DFT results

Mo growth on the Mo(110) surface by thermal ALD with Mo(acac)3/HI/H2 cycles, doses: 10 Pa for 2 s then 100 Pa for 10 s then 100 Pa for 10 s, with 5 s purges, acac: acetylacetonate; a mean-field microkinetic model on RPBE//rev-vdW-DF2 (worse than guessing on published processes) (remark: this model missed its lab check; the precursor already loosens a ligand as it lands; the model has no sink for the precursor's carbon, so any that stays limits growth; no growth of Mo, with solid Mo2C favoured; that may be false, as this functional puts deposition too far uphill); net areal density of Mo atoms added per cycle at 100 °C: 0.00 atoms/nm²; net areal density of Mo atoms added per cycle at 200 °C: 0.00 atoms/nm²; net areal density of Mo atoms added per cycle at 400 °C: 0.00 atoms/nm²